DFT results

* elementary step CH2C(C)CH* → CH2CC* + CH* over Ru(0001) in the presence of 3.9 preadsorbed CN species per nm², 1.02 nm² surface supercell: optB88-vdW//rev-vdW-DF2 (remark: the same calculation in rev-vdW-DF2 missed its lab check on clean surfaces' barriers) forward activation barrier from the adsorbed reactant 0.71 eV, ΔΔE_TS (covered − clean, each vs. gas phase) 0.40 eV
* decomposition of adsorbed Mo(C6H6)2 to adsorbed Mo(C6H6) and adsorbed C6H6 on the Mo(321) surface: RPBE//rev-vdW-DF2 (remark: DFT didn't follow the whole path) forward activation barrier from the adsorbed reactant 0.31 eV, transition-state energy relative to the gas-phase reactant -1.79 eV